DFT results

| Formula | Case | Method | Remark | Result |
|---|---|---|---|---|
| amorphous Si2N2O | Se substituting for N, arithmetic mean over sites | HSE06 | this method failed its lab check in oxides; a learned potential made the glass; only 1 of 6 sites gave a value | Hubbard correlation energy U_eff of the center with charge +1 2.86 eV |
| amorphous HfO2 | interstitial Mg, mean over sites | HSE06 | this method failed its lab check; a learned potential made the glass; only 2 of 6 sites gave a value | Hubbard correlation energy U_eff of the center with charge +1 -0.11 eV |
| amorphous SiO2 | Co substituting for Si, arithmetic mean over sites | HSE06 | this method failed its lab check; a learned potential made the glass; HSE06 spreads holes too much in silica; only 2 of 6 sites gave a value | Hubbard correlation energy U_eff of the center with charge 0 2.25 eV |
| amorphous InGaZnO4 | Re substituting for In, arithmetic mean over sites | HSE06 | this method failed its lab check; a learned potential made the glass; only 3 of 6 sites gave a value | Hubbard correlation energy U_eff of the center with charge +1 0.41 eV |
| amorphous Al2O3 | Au at an interstitial site, arithmetic mean over sites | HSE06 | this method failed its lab check; a learned potential made the glass | Hubbard correlation energy U_eff of the center with charge +2 -0.10 eV; Hubbard correlation energy U_eff of the center with charge +1 2.76 eV; Hubbard correlation energy U_eff of the center with charge 0 -0.47 eV |